Computed values

1. chromium (110)/magnesium tungstate (−111) stack: r2SCAN+rVV10 interfacial spacing d 1.33 Å
2. Pt(111) on MoO2(−101) (tugarinovite structure): r2SCAN+rVV10 interfacial spacing d 1.81 Å
3. rhombohedral molybdenum disulfide (0001)/thallium bromide (110): r2SCAN+rVV10 ideal work of separation (W_sep) 0.33 J/m², minimum distance across the interface d_min 3.55 Å, interface dipole barrier -0.13 eV
4. interface of strontium titanate with potassium tantalate, pseudomorphic on Sr0.5Pb0.5TiO3(001): a dielectric-dependent hybrid + SOC (remark: this method failed a lab check: barrier for electrons) conduction band offset (KTaO3 relative to SrTiO3) -0.086 eV
5. amorphous Ta0.9Al0.1O2.4/germanium stack: r2SCAN with hybrid band edges (remark: a learned potential made the glass; this method failed its lab check) conduction band offset (Ta0.9Al0.1O2.4 relative to Ge) 1.615 eV, valence band offset (Ge relative to Ta0.9Al0.1O2.4) 3.513 eV
6. CaMg2Sb2 (0001)/strontium bismuth tantalate (100): r2SCAN+rVV10 ideal work of separation (W_sep) 1.28 J/m², minimum distance across the interface d_min 1.96 Å, interface dipole barrier -0.43 eV
7. Sc3CoC4 contact on CdZnTe2 (110): r2SCAN with HSE06 band edges (remark: this method failed its lab check) Schottky barrier Φ_n 0.03 eV, Schottky barrier Φ_p 1.45 eV
8. InP/In0.9375Al0.0625As0.6875P0.3125 on GaAs0.5625Sb0.4375(001): HSE06 + SOC conduction band offset (In0.9375Al0.0625As0.6875P0.3125 relative to InP) -0.235 eV, valence band offset (InP relative to In0.9375Al0.0625As0.6875P0.3125) -0.384 eV, computed E_g(InP) 1.394 eV, computed E_g(In0.9375Al0.0625As0.6875P0.3125) 0.776 eV